Computed values

r²SCAN with semicore states run on InGaZnO₄ in the amorphous state, O atom (bonded to 2 In and 2 Ga at 1.88 to 2.38 Å), defect-free, quenched sample 6 (remark: such values missed their lab check; a learned potential made the glass) finished: NQCC C_Q for ¹⁷O = -3.31 MHz